DFT results

Q: What does r2SCAN+rVV10 give for C12H4N2S2 (P-1)?
A: The distance to the next valence band is 0.03 eV.

Q: What does r2SCAN+rVV10 give for Tl6BrCl5 (#12)?
A: The electron mass (at 5° from [101]) is 0.33 m_e and the electron mass (across that direction) is 0.36 m_e.